NaSbTe$_{2}$(11$\bar{2}$0) surface in P3m1, no. 156 (13.0 Å thick film) was studied in DFT (r2SCAN) (remark: doubtful: the cells may differ in a second way, such as a distortion that only some of them made, so their differences needn't come from the stated change), where its E$_{vac}$ − E$_{VBM}$ equals 5.2 eV.